Simulation summary

Q: What does LAK on r2SCAN geometries give for an O atom (bonded to 2 In and 1 Ga at 1.82 to 2.12 Å) in reduced-density amorphous InGaZnO4 (ρ = 5.24 g cm⁻³) (undefected host, quenched structure no. 4) (remark: such values missed their lab check; a learned potential made the glass)?
A: The C_Q (e²qQ/h) of ¹⁷O is 5.19 MHz.